Simulation summary

Y2Zn [I4/mcm]
functional: DFT-r2SCAN
ρ × λ parallel to the c axis: 9.588 10⁻¹⁶ Ω m²

ordered Ti0.2Hf0.8 [R-3m], on the lattice of TiTa4
functional: DFT-r2SCAN
ρ × λ parallel to the c axis: 5.717 10⁻¹⁶ Ω m²

Mg4CuGa [I422]
functional: DFT-r2SCAN
ρ × λ parallel to the c axis: 12.34 10⁻¹⁶ Ω m²

VMo2N3 [R32]
functional: DFT-r2SCAN
ρ × λ parallel to the c axis: 5.986 10⁻¹⁶ Ω m²

BaScPt2Zn [I-4m2]
functional: DFT-r2SCAN
ρ × λ parallel to the c axis: 16.63 10⁻¹⁶ Ω m²

AlB2-type ZrB2 [P6/mmm]
functional: DFT-r2SCAN
ρ × λ parallel to the c axis: 24.05 10⁻¹⁶ Ω m²

In2Al [P4/mmm]
functional: DFT-PBEsol
ρ × λ parallel to the c axis: 7.484 10⁻¹⁶ Ω m²

Mg3AgZn2 [P4/mmm]
functional: DFT-PBEsol
ρ × λ parallel to the c axis: 11.15 10⁻¹⁶ Ω m²

HfAgGe [P-6m2]
functional: DFT-PBEsol
ρ × λ parallel to the c axis: 12.44 10⁻¹⁶ Ω m²

LaYPd2Ga2 [P-3m1], on the lattice of LaScPd2Ga2
functional: DFT-PBEsol
ρ × λ parallel to the c axis: 13.52 10⁻¹⁶ Ω m²

Ba2ZnAgN [P4/mmm]
functional: DFT-r2SCAN
ρ × λ parallel to the c axis: 9.378 10⁻¹⁶ Ω m²

SrCa2Au3 [P4/mmm], on the lattice of SrCa2Zn3
functional: DFT-PBEsol
ρ × λ parallel to the c axis: 12.39 10⁻¹⁶ Ω m²

TaHfMoRh [P4mm], on the lattice of TaNbMoRh
functional: DFT-PBEsol
ρ × λ parallel to the c axis: 34.40 10⁻¹⁶ Ω m²

Y2RuZn [P4/mmm]
functional: DFT-r2SCAN
ρ × λ parallel to the c axis: 11.67 10⁻¹⁶ Ω m²

Nb3C2 [R3m]
functional: DFT-r2SCAN
ρ × λ parallel to the c axis: 16.11 10⁻¹⁶ Ω m²

LaY2Sn [P4/mmm]
functional: DFT-PBEsol
ρ × λ parallel to the c axis: 22.17 10⁻¹⁶ Ω m²

Au2Cu3In [P-62m]
functional: DFT-PBEsol
ρ × λ parallel to the c axis: 8.012 10⁻¹⁶ Ω m²

YZnSi [I41md], on the lattice of LaZnSi
functional: DFT-r2SCAN
ρ × λ parallel to the c axis: 19.45 10⁻¹⁶ Ω m²

ordered Al0.5Ga0.5 [R-3m], on the lattice of MgGa
functional: DFT-PBEsol
remark: doubtful
ρ × λ parallel to the c axis: 5.370 10⁻¹⁶ Ω m²

IrCuPt4 [I422]
functional: DFT-r2SCAN
ρ × λ parallel to the c axis: 7.908 10⁻¹⁶ Ω m²

Ba2AuCu [P4/mmm]
functional: DFT-r2SCAN
ρ × λ parallel to the c axis: 12.23 10⁻¹⁶ Ω m²

YIn2Al [P4/mmm]
functional: DFT-PBEsol
ρ × λ parallel to the c axis: 12.75 10⁻¹⁶ Ω m²
Poisson's ratio ν_H in the Hill approximation: 0.262
longitudinal sound velocity v_l (polycrystalline): 4.265 km s⁻¹
v_t (polycrystal): 2.421 km s⁻¹
Debye temperature from elastic wave velocities: 285.4 K

Mo2Si [P4/nmm], on the lattice of Ti2Si
functional: DFT-r2SCAN
ρ × λ parallel to the c axis: 33.53 10⁻¹⁶ Ω m²

HfNbO4 [I-4m2], at 4 GPa
functional: DFT-r2SCAN
ρ × λ parallel to the c axis: 135.9 10⁻¹⁶ Ω m²

Ir5Ru [P4/mmm]
functional: DFT-r2SCAN
ρ × λ parallel to the c axis: 5.370 10⁻¹⁶ Ω m²

Sc3Sb2Se [P-3m1], on the lattice of Y3Sb2Se
functional: DFT-r2SCAN
ρ × λ parallel to the c axis: 25.40 10⁻¹⁶ Ω m²

Mg3CuAg2 [P4/mmm], on the lattice of Mg3AuAg2
functional: DFT-r2SCAN
ρ × λ parallel to the c axis: 10.15 10⁻¹⁶ Ω m²

BaZn2InSn [I-4m2], on the lattice of BaAu2InSn
functional: DFT-r2SCAN
ρ × λ parallel to the c axis: 32.72 10⁻¹⁶ Ω m²

LuCuGa [P63/mmc]
functional: DFT-r2SCAN
ρ × λ parallel to the c axis: 6.848 10⁻¹⁶ Ω m²

ZrIrAl [P63/mmc]
functional: DFT-PBEsol
ρ × λ parallel to the c axis: 10.27 10⁻¹⁶ Ω m²

BaZnGa2Al [I-4m2]
functional: r2SCAN+rVV10
ρ × λ parallel to the c axis: 21.57 10⁻¹⁶ Ω m²

LaAuSb [P63mc]
functional: DFT-PBEsol
ρ × λ parallel to the c axis: 12.59 10⁻¹⁶ Ω m²
Poisson's ratio ν_H in the Hill approximation: 0.301
longitudinal sound velocity v_l (polycrystalline): 3.560 km s⁻¹
v_t (polycrystal): 1.900 km s⁻¹
Debye temperature from elastic wave velocities: 212.7 K